DFT results

Lu2WO6 (101) (P2/c)/SiO2 (10-10) (P3221) interface by r2SCAN+rVV10 → shortest distance across 1.62 Å
BL ZnPS3 by r2SCAN+rVV10 (remark: this method failed a lab check: work of separation) → work of separation 0.256 J/m²
InGaN (37.5% In)–InGaN (18.75% In) heterointerface grown on In0.375Ga0.625N(10−10) by HSE06 with spin–orbit coupling → electron barrier from the first layer into the second 0.271 eV, calculated first layer's gap 1.88 eV, calculated second layer's gap 2.16 eV
RbI (100) (Fm-3m)/La2SiO5 (100) (P21/c) interface by r2SCAN+rVV10 → work of separation 0.661 J/m², shortest distance across 2.87 Å, interface dipole 0.558 eV
BaS (100) (Fm-3m)/Rb2PtS2 (001) (Immm) by r2SCAN+rVV10 with HSE06 band edges → valence offset (film less substrate) -1.51 eV, conduction offset (film less substrate) -0.859 eV
P63/mmc La(0001) on I41/a CaWO4(112) by r2SCAN+rVV10 → shortest distance across 2.37 Å, interface dipole -0.315 eV
Fm-3m Li2O(111) on Fm-3m NaH(100) by r2SCAN+rVV10 → work of separation 0.259 J/m², shortest distance across 2.12 Å, interface dipole -0.448 eV
CaF2 (111) (Fm-3m)/GaN (0001)A (P63mc) interface by r2SCAN+rVV10 → work of separation 1.26 J/m², shortest distance across 1.97 Å, interface dipole 0.817 eV
Ag2F (10-10) (P-3m1)/SnO2 (110) (P42/mnm) interface, lattice match 2 by r2SCAN+rVV10 → shortest distance across 2.02 Å, interface dipole -1.24 eV
I41/a SrMoO4(001) on Pnma MoO3(100) by r2SCAN+rVV10 with HSE06 band edges → valence offset (film less substrate) 1.66 eV, conduction offset (film less substrate) 3.63 eV
ScNbO4 (010) (P2/c)/InGaZnO4 (11-20) (R3m) interface by r2SCAN+rVV10 → work of separation 1.12 J/m², shortest distance across 2.01 Å, interface dipole 0.204 eV
Fm-3m NaBr(100) on I-4 ZnIn2Se4(100) by r2SCAN+rVV10 with HSE06 band edges → valence offset (film less substrate) -0.196 eV, conduction offset (film less substrate) 3.33 eV
orthorhombic ZnInNS (space group Pca21) by derived from HSE06 and from an estimate of the branch point (r2SCAN) → shifted height of the branch point above the conduction-band bottom -0.04 eV
Ta (110) (Im-3m)/MoP (10-10) (P-6m2) interface by r2SCAN+rVV10 → work of separation 4.93 J/m², shortest distance across 2.38 Å, contact potential -0.430 eV
Pnma LaCrO3(100) on F-43m GaAs(110) by r2SCAN+rVV10 → work of separation 1.45 J/m², shortest distance across 1.95 Å, interface dipole -1.61 eV
Zr2TaNb2Al15 (space group I4/mmm) by r²SCAN → calculated band gap 0.00 eV